Simulation summary

| Compound | Symmetry | System | Method | Remark | Result |
|---|---|---|---|---|---|
| intermediate in the aqueous cleavage of the Si-Ge bond of Si(OSiH3)2(GeH3)-GeH3 (a cluster model of SiGe under its native oxide) by water | - | 3 further explicit waters, in pure water, direct path with no adduct; at this point: with the bond broken and a new group on the center | B3LYP-D4/C-PCM | - | Si-Ge distance (bond to the leaving group) 4.414 Å |
| cubic InP | F-43m | Sb_P, electrically neutral, 1x10^20 defects/cc | HSE06 (partly with r2SCAN force constants) + T-matrix and Boltzmann transport | the same calculation in r2SCAN missed its lab check | lattice thermal conductivity at 300 K (free paths limited by boundaries to 20 nm) 4.22 W/(m K); lattice thermal conductivity at 300 K (free paths limited by boundaries to 100 nm) 9.78 W/(m K); lattice thermal conductivity at 300 K (free paths limited by boundaries to 1000 nm) 19.6 W/(m K) |
| the reaction HCOO* → CO2* + H* on Rh(111) precovered with 6.0 CO per nm² | - | 1.01 nm² cell | harmonic transition-state theory on optB88-vdW//rev-vdW-DF2 | the same calculation in rev-vdW-DF2 missed its lab check on clean surfaces' barriers; the barrier may be too high, as the path starts above the reactants' lowest state | log10 of the forward rate constant in s⁻¹ (200 °C) 3.0; log10 of the forward rate constant in s⁻¹ (300 °C) 5.0; log10 of the forward rate constant in s⁻¹ (400 °C) 6.3; log10 of the backward rate constant in s⁻¹ (300 °C, per site at unit coverages) 3.0 |
| gaseous Rh(O2CH)⁺ | - | cation of: (formato)rhodium | ωB97M-V//ωB97X-D3(BJ) | - | ground-state spin multiplicity 2 |
| β-Ga2O3 | C2/m | Nb_Ga, most favourable atomic arrangement for each defect charge | DD-r2SCAN | the supercell may bias an open shell's anisotropy; not checked against measurements | slope of the formation energy with tensile biaxial strain in the (001) plane (charge +1, Fermi level at the valence band top) -115 meV/%; slope of the formation energy with tensile strain under uniaxial stress along [100] (charge +1, Fermi level at the valence band top) -3 meV/% |
| monoclinic ZrO2 | - | La_Zr, charge 0, spin 1/2, about C1 symmetry, nucleus: Zr with 7 O at 2.01 to 2.34 Å, 2.12 Å from the atom with the most spin | PBEsol on HSE06 geometries | a lower, rearranged state exists; the isotropic part is numerically unsure by about 3 MHz; the isotropic part lacks core polarization | isotropic ⁹¹Zr hyperfine coupling a 9.60 MHz |
| amorphous HfO2 film surface carrying 6.7 fluorine atoms per nm² | - | etch step *HfF4 + HF(g) → *HfF4-F + H (on 1 O) (HF splitting its H-F bond), Hf site, CN = 7, starting bonds (Å): O 1.96/2.03/2.03, F 2.16/2.18/2.25/2.43, cell 1.19 nm² | r2SCAN+rVV10 | not checked against measurements; one patch of a glass that a learned potential made; one site of one small amorphous model; other bonds change too; the product isn't quite the equation's; the surface is metastable, as it has a lower form | reaction energy (from the separated reactants to the product) -1.00 eV |
| bare Mo(110) vs. a-SiO2 (4.1 OH/nm²) | - | initial uptake of MoCl5 after the inhibitor butanal (100 Pa; a full layer wherever it stays), precursor supplied at 10 Pa | transition-state theory on r2SCAN+rVV10 (no better than guessing on published processes) | this method missed its lab check on sticking probabilities; first steps on ideal surfaces, not a film's selectivity; one patch of a glass that a learned potential made; the slab has a lower form; this approach missed its lab check on selectivity; uptake on Mo(110) is rough; uptake on SiO2 may be too low | log10 of the uptake rate on Mo(110) over that on SiO2 (250 °C) 0.4 |
| atomic H adsorbed on Ge(100)-(2×1), with one OH and one H on each dimer, and every OH on the same side of the row | - | coverage of 0.78 nm⁻² | HSE06-D3//r2SCAN+rVV10 | not checked against measurements; at best metastable, as a reacted form is lower in r2SCAN+rVV10; a bond of the surface opens | adsorption energy (negative if bound) -1.40 eV; adsorption energy (against half a free H2 molecule) 0.87 eV |
| low-density amorphous InGaZnO4 (5.24 g/cm³) | - | Zn atom (bonded to 4 O; 2.44 Å from the defect) at interstitial H (charge -1; as a hydroxyl; nearest metals Zn at 2.4 Å, Ga at 2.6 Å, In at 2.6 Å, In at 2.7 Å and Ga at 2.9 Å) | LAK on r2SCAN geometries | such values missed their lab check; a learned potential made the glass; metals trap two of the electrons, and in HSE06 such forms are almost never as stable as charge +1 | quadrupole coupling C_Q of ⁶⁷Zn 12.9 MHz |
| gaseous AlMe2(OPh)⁺ | - | doublet, cation of: dimethyl(phenoxo)aluminium | ωB97X-D3(BJ) | - | Al-C distance (center to ligand) 1.921 Å; Al-O distance 1.789 Å; C-Al-C angle 139 degrees; C-Al-O angle 111 degrees |
| gas-phase dissociation Al(C5Me5)Me → AlMe + C5Me5 | - | - | PBE0-D3(BJ)//ωB97X-D3(BJ) | not checked against measurements | bond dissociation energy at 0 K 1.98 eV |